## monoclinic TiK₂Cl₄ (C2/c)
r²SCAN+U results
shear modulus of elasticity: 7 GPa
modulus of elasticity: 18 GPa

## monoclinic Hf₂As₄O₁₃ (P2₁)
r²SCAN results
shear modulus of elasticity: 31 GPa
modulus of elasticity: 69 GPa

## MgPd4 (I4/m), (121) surface
r²SCAN results
WF: 4.79 eV

## orthorhombic CuN₂O₆ (Pmc2₁)
r²SCAN+U+rVV10 results
heat of formation: -0.44 eV/atom
measured: CuN2O6 (phase not stated): formation enthalpy -73.1 kcal/mol (291 K)

## Sc3MgB4H (P3m1)
r²SCAN results
shear modulus of elasticity: 73 GPa
modulus of elasticity: 180 GPa

## AcSe (Fm-3m)
r²SCAN+rVV10 results
ρ: 8.17 g/cc
cohesive energy (E_coh): 5.44 eV/atom
density of states at the Fermi level: 0.567 per eV per atom

## L21 InCu₂La
r²SCAN results
magnetization M: 0.00 μB per atom

## monoclinic Cu₃La₄Ge₂O₆ (C2/m)
r²SCAN results
magnetization M: 0.00 μB per atom

## NiCuZn2 (Pmmn), (010) surface, no spin
r²SCAN results
WF: 4.83 eV

## monoclinic MoBi₂₃Se₃₀S₆ (Cm)
r²SCAN+rVV10 results
calculated band-gap energy: 0.00 eV

## orthorhombic SnRu₂Te (Pmn2₁)
r²SCAN+rVV10 results
remark: the magnetic order is undecided
maximum local magnetic moment: 0.38 μB
saturation magnetic polarisation Js: 0.00 T
Fermi-level spin polarization magnitude: 0.00 %
energy of the lowest non-ferromagnetic order relative to the ferromagnetic state: -1 meV per magnetic atom

## monoclinic GeSi₄H₂Br (C2/m)
r²SCAN+rVV10 results
B0: 25 GPa

## tetragonal IrIn₂O₆ (P4₂/mnm)
r²SCAN results
magnetization M: 0.00 μB per atom

## trigonal TiAgTe₂ (P-3m1)
r²SCAN results
volume: 24.9 Å^3/atom

## Bi2MgO4 (C2/m)
HSE results
calculated band-gap energy: 3.23 eV

## hexagonal Ga₂Au₂HfBa (P-6m2)
r²SCAN+rVV10 results
elongation of the crystal's equilibrium form: 1
flatness of the equilibrium crystal shape: 1.35
area fraction of the dominant facet family in the Wulff shape: 41 %
weighted surface energy γ̄ (Wulff shape): 1.27 J/m2
energy of formation of a 5 nm nanocrystal: -0.445 eV/atom
ECS sphericity: 0.95